Computed values

Formula	Space group	System	Theory	Work function [eV]	expt.
CGe4PbSi3Sn	Cm	(0 1 0)-oriented surface, film 5.8 angstroms in thickness	PW91	4.46	-
hafnium titanium germanide HfTiGe2	P2_1/m	(0 1 0)-oriented surface, film 11.4 angstroms in thickness	r²SCAN+SOC	3.72	-
yttrium boride YB12	Fm-3m	(0 0 1)-oriented surface, film 7.5 angstroms in thickness	DFT-PBEsol	5.26	YB12 (Fm-3m): work function 4.6 eV
ReRh	-	(110) film, about 10 Å thick ({100} on the underlying cubic axes), with Cu for the outermost Rh	DFT-PBE	4.61	-
Ni	Fm-3m	(111) surface, 4.0 Å film	DFT-PBEsol	5.20	work function 5.22 eV (fcc, single crystal, (111) face, thermionic emission)
tantalum niobium nitride TaNbN2	-	slab cut parallel to the (010) plane, thickness t ≈ 12 Å (ordered-cell indices), C substitution at the outermost N sites	DFT-PBE	4.49	-
orthorhombic O3RuSr	-	(1 0 0)-oriented surface, film 11.0 angstroms in thickness	DFT-PBEsol	4.56	O3RuSr (Pnma): work function 4.95 eV
γ′-AlCu3	-	(1 0 0)-oriented surface, film 4.2 angstroms in thickness	DFT-r2SCAN	4.68	-
titanium molybdenum nitride TiMoN	Imma	(1 1 0)-oriented surface, film 4.5 angstroms in thickness	DFT (LDA)	3.44	-
Ca-Cd compound CaCd3	Pm-3m	(1 1 1)-oriented surface, film 10.5 angstroms in thickness	DFT-r2SCAN	3.33	-
Mo3InSe3	P63/m	(0001) surface, 8.9 Å film	DFT-r2SCAN	4.51	-
tungsten ruthenium nitride WRuN	P4/nmm	(1 0 0)-oriented surface, film 5.6 angstroms in thickness	DFT-r2SCAN	4.90	-